Relaxed structures from a DFT study of a free-standing 2.99 nm thick (0001) film of Cu2Al3 (P-3m1); 30 atomic layers, both faces Al-terminated and cut 0.95 Å above the next Cu layer

They can include metastable forms, forms that only their symmetry keeps from distorting, and reference structures, such as a clean host or a free molecule. Many lattices were held, and may come from another functional.

A film (18 Al and 12 Cu atoms), relaxed in PBEsol:
30
Lattice="4.0963 0 0 2.0481 3.5475 0 0 0 43.4" pbc="T T F"
Al 4.096 2.365 7.411
Cu 2.048 1.182 8.33
Al 0 0 9.05
Cu 4.096 2.365 10.006
Al 2.048 1.182 10.909
Al 4.096 2.365 12.429
Cu 2.048 1.182 13.421
Al 0 0 14.175
Cu 4.096 2.365 14.993
Al 2.048 1.182 15.956
Al 4.096 2.365 17.445
Cu 2.048 1.182 18.417
Al 0 0 19.196
Cu 4.096 2.365 19.987
Al 2.048 1.182 20.955
Al 4.096 2.365 22.445
Cu 2.048 1.182 23.413
Al 0 0 24.204
Cu 4.096 2.365 24.983
Al 2.048 1.182 25.955
Al 4.096 2.365 27.444
Cu 2.048 1.182 28.407
Al 0 0 29.225
Cu 4.096 2.365 29.979
Al 2.048 1.182 30.971
Al 4.096 2.365 32.491
Cu 2.048 1.182 33.394
Al 0 0 34.35
Cu 4.096 2.365 35.07
Al 2.048 1.182 35.989

A film (18 Al and 12 Cu atoms, spin-polarized), relaxed in r2SCAN:
30
Lattice="4.0963 0 0 2.0481 3.5475 0 0 0 43.4" pbc="T T F"
Al 4.096 2.365 7.439
Cu 2.048 1.182 8.329
Al 0 0 9.032
Cu 4.096 2.365 10.008
Al 2.048 1.182 10.903
Al 4.096 2.365 12.436
Cu 2.048 1.182 13.406
Al 0 0 14.173
Cu 4.096 2.365 14.997
Al 2.048 1.182 15.951
Al 4.096 2.365 17.446
Cu 2.048 1.182 18.406
Al 0 0 19.199
Cu 4.096 2.365 19.996
Al 2.048 1.182 20.951
Al 4.096 2.365 22.449
Cu 2.048 1.182 23.404
Al 0 0 24.201
Cu 4.096 2.365 24.994
Al 2.048 1.182 25.954
Al 4.096 2.365 27.449
Cu 2.048 1.182 28.403
Al 0 0 29.227
Cu 4.096 2.365 29.994
Al 2.048 1.182 30.964
Al 4.096 2.365 32.497
Cu 2.048 1.182 33.392
Al 0 0 34.368
Cu 4.096 2.365 35.071
Al 2.048 1.182 35.961
